* Co(EtCp)2 adsorbed on Co/Si-terminated CoSi2(110): rev-vdW-DF2 (remark: this method missed its lab check) adsorption energy (negative if bound) -1.75 eV, formation energy (against Co(s), CH4(g) and H2(g)) 12.78 eV
* adsorbed O$_{2}$ on a hydroxylated monoclinic ZrO$_{2}$(-111) slab with 2.3 terminal OH, 2.3 bridging OH and 2.3 H$_{2}$O per square nanometre, coverage 0.75 per nm², intact: r2SCAN+rVV10 (remark: not checked against measurements) adsorption energy (negative if bound) -0.23 eV
* PH$_{3}$ on an otherwise clean Ni(100) surface, coverage 1.04 per nm², intact: RPBE (remark: the same calculation in r2SCAN+rVV10 missed its lab check; at best metastable, as a reacted form is lower in r2SCAN+rVV10) adsorption energy (negative if bound) -0.92 eV
* Rh(hfac)(CO)2 adsorbed on Rh(211) precovered with 1.1 hfac per nm², 1.78 nm² cell, hfac: hexafluoroacetylacetonate: optB88-vdW//rev-vdW-DF2 (remark: the same calculation in rev-vdW-DF2 missed its lab check on clean surfaces) adsorption energy (negative if bound) -3.36 eV
* adsorbed H$_{2}$O$_{2}$ on Mo(110) with preadsorbed Cl at 8.9 atoms/nm², 1.12 nm² cell: r2SCAN+rVV10//rev-vdW-DF2 (remark: the same calculation in rev-vdW-DF2 missed its lab check on clean surfaces; an adsorbed state may be short-lived; only a state on top of the layer, and a chemisorbed one may have been missed) adsorption energy (negative if bound) -0.27 eV
* SiH$_{2}$Br$_{2}$ adspecies on the Si termination of Mo$_{5}$Si$_{3}$(110): rev-vdW-DF2 (remark: this method missed its lab check) adsorption energy (negative if bound) -1.48 eV, formation energy (against HBr(g), SiH4(g) and H2(g)) -3.00 eV
* Pt(MeCp)Me3 adsorbed on aminated monoclinic HfO2(001), with 3.8 bridging NH2 and 3.8 bridging OH per nm², coverage 0.95 per nm², intact: ωB97M-V//r2SCAN+rVV10 (remark: not checked against measurements; the surface is metastable, as it has a lower form) adsorption energy (negative if bound) -0.79 eV
* Ru(acac)3(ads) on Ru(10-15) at a precoverage of 5.9 O nm⁻², 1.69 nm² cell, acac: acetylacetonate: rev-vdW-DF2 (remark: this method missed its lab check on clean surfaces; the layer rearranges into a higher form than its reference, and a lower one may exist; the search may have missed a lower arrangement of the layer) adsorption energy (negative if bound) -3.16 eV, change in adsorption energy from the clean surface (positive if weaker) 2.44 eV
* SiHCl3 adsorbed on Si-terminated tetragonal MoSi2(112) precovered with 3.6 (Cp) per nm², 1.65 nm² cell: rev-vdW-DF2 (remark: this method missed its lab check on clean surfaces; the search may have missed a lower arrangement of the layer) adsorption energy (negative if bound) -0.34 eV
* Ru(EtCp)2 adsorbed on Al-terminated RuAl(100) precovered with 6.2 CH3 per nm², 1.61 nm² cell: rev-vdW-DF2 (remark: this method missed its lab check on clean surfaces) adsorption energy (negative if bound) -0.78 eV
* hexafluorobutadiene adsorbed on α-cristobalite SiO2(101) with 4.9 F per nm², coverage 0.61 per nm², intact: ωB97M-V//r2SCAN+rVV10 (remark: not checked against measurements) adsorption energy (negative if bound) -0.46 eV
* SiH$_{2}$I$_{2}$ on the Si-terminated RhSi(011) surface (MnP type, axes b < a < c) with a precoverage of 10.1 F per nm², 1.58 nm² cell: rev-vdW-DF2 (remark: this method missed its lab check on clean surfaces; the surface itself rearranges; the layer rearranges into a lower form than its reference; the layer has a lower arrangement that the search missed; may include a further rebuilding of the surface) adsorption energy (negative if bound) -1.37 eV
* OH on GaN(0001) covered by Cl at three-quarters of a monolayer, counted per top Ga atom, coverage 0.95 per nm², intact: r2SCAN+rVV10 (remark: not checked against measurements; the slab has an unscreened polarization field; at best metastable, as a reacted form is lower in r2SCAN+rVV10) adsorption energy (negative if bound) -1.59 eV
* Ir(hfac)(CO)2 adsorbed on Ir(211) precovered with 5.5 H per nm², 1.82 nm² cell, hfac: hexafluoroacetylacetonate: optB88-vdW//rev-vdW-DF2 (remark: the same calculation in rev-vdW-DF2 missed its lab check on clean surfaces) adsorption energy (negative if bound) -2.79 eV
* aniline adsorbed on Ge(110), with one H on each top Ge atom, coverage 0.74 per nm², intact: HSE06-D3//r2SCAN+rVV10 (remark: not checked against measurements) adsorption energy (negative if bound) -0.58 eV
* H$_{2}$ on nickel-terminated δ-Ni$_{2}$Si(100) (axes b < a < c) with a pre-existing chlorine coverage of 5.7 atoms per nm², 1.05 nm² cell: optB88-vdW//rev-vdW-DF2 (remark: the same calculation in rev-vdW-DF2 missed its lab check on clean surfaces) adsorption energy (negative if bound) -0.49 eV, change in adsorption energy from the clean surface (positive if weaker) 0.03 eV
* CO adsorbed on Si-terminated PtSi(011) (axes b < a < c) precovered with 12.7 Pt per nm², 1.58 nm² cell: r2SCAN+rVV10//rev-vdW-DF2 (remark: the same calculation in rev-vdW-DF2 missed its lab check on clean surfaces; the surface itself rearranges; the layer rearranges into a lower form than its reference; an adsorbed state may be short-lived; the layer has a lower arrangement that the search missed; the layer is metastable) adsorption energy (negative if bound) -2.08 eV, change in adsorption energy from the clean surface (positive if weaker) -1.30 eV
* Ni(dmap)2 adsorbed on Al/Ni-terminated NiAl(110) precovered with 2.4 CH3 per nm², 1.64 nm² cell, dmap: 1-dimethylamino-2-propoxide: RPBE//rev-vdW-DF2 (remark: the same calculation in rev-vdW-DF2 missed its lab check on clean surfaces) adsorption energy (negative if bound) 0.17 eV, change in adsorption energy from the clean surface (positive if weaker) 0.46 eV
* CoCp(CO)2 adsorbed on hydroxylated bixbyite In2O3(111), with 3.4 bridging OH per nm², coverage 0.56 per nm², intact: RPBE-D3//r2SCAN+rVV10 (remark: not checked against measurements; a bond of the surface opens) adsorption energy (negative if bound) -0.47 eV
* H$_{2}$/CH-covered tetragonal WSi$_{2}$(112) (Si-terminated, 4.8 CH/nm²), 1.24 nm² cell: RPBE//rev-vdW-DF2 (remark: the same calculation in rev-vdW-DF2 missed its lab check on clean surfaces; the surface itself rearranges) adsorption energy (negative if bound) 0.03 eV, change in adsorption energy from the clean surface (positive if weaker) 0.01 eV
* N$_{2}$H$_{4}$ adsorbed on bare wurtzite-phase ZnO(10-10), coverage 0.75 per nm², intact: ωB97M-V//r2SCAN+rVV10 adsorption energy (negative if bound) -1.92 eV
* SiH$_{3}$Cl on a ScSi(010) surface terminated by both Sc and Si atoms (indexed with c < a < b): optB88-vdW//rev-vdW-DF2 (remark: the same calculation in rev-vdW-DF2 missed its lab check; some starts fell apart, so it may be short-lived) adsorption energy (negative if bound) -1.20 eV, formation energy (against SiH4(g), HCl(g) and H2(g)) -1.99 eV
* SiH3N(CH3)2 adsorbed on Si-terminated IrSi(011) (axes b < a < c) precovered with 7.6 Si per nm², 1.57 nm² cell: r2SCAN+rVV10//rev-vdW-DF2 (remark: the same calculation in rev-vdW-DF2 missed its lab check on clean surfaces) adsorption energy (negative if bound) -1.09 eV
* CO on rutile GeO$_{2}$(110) with a fluorinated surface of 5.6 terminal and 5.6 bridging F per nm², coverage 0.93 per nm², intact: RPBE-D3//r2SCAN+rVV10 (remark: not checked against measurements; depends on the slab's thickness) adsorption energy (negative if bound) -0.14 eV